Al₄B₂N₂As₃P (No. 1) / HSE / average volume per atom: 15 A^3/atom
IrSi2 (Fm-3m) / BLYP / theoretical VBM–CBM gap: 0.0 eV
FePSe (P21/c), -1.5% uniaxial strain along [001] / GGA-PBEsol / average volume per atom: 14 A^3/atom
Zr₅TaGe₄ (No. 83) / r²SCAN (remark: doubtful: the k-mesh, or the interpolation on it, may be too coarse) / near-Fermi-level density of states (DOS, window half-width ≈ 0.2 eV): 0.637 states/eV per atom
Cd2Hf7O16 (R-3) / r²SCAN / effective mass of electrons: 0.53 m0
TiVPb₂S₈ (No. 164) / rVV10 / average volume per atom: 22 A^3/atom
FeCu₃Ni₃ (No. 160) / EAM (force field) / bulk modulus B0: 141 GPa
Rb₂CsRuF₆ (No. 225) / r²SCAN / ρ_calc: 4.076 g/cm^3 / mean distance to the closest neighbouring atom: 2.344 Å / unit-cell edge length a: 9.456 Å / mean distance between the cesium site and the 6 closest atoms: 2.730 Å
SrPbBi2 (P4/mmm), on the lattice of SrGaBi2 / r²SCAN / mean distance to the closest neighbouring atom: 3.465 Å / mean distance between the lead site and the 12 closest atoms: 3.478 Å
Ta₂Si (No. 140), +2.4% strain applied along the [110] axis / GGA-PBEsol / near-Fermi-level density of states (DOS, window half-width ≈ 0.2 eV): 0.554 states/eV per atom / strain-induced change in total energy: 8.463 meV atom⁻¹ / stress along the uniaxial loading direction (positive for tension): 7.167 GPa
LiCa₂AgP₂ (No. 187) / GGA-PBEsol (remark: without LO-TO splitting) / highest Γ-point phonon frequency: 453 cm-1
Ga₃AlN₂P₂ (No. 6) / SCAN+rVV10 / theoretical minimum vertical band gap: 0.555 eV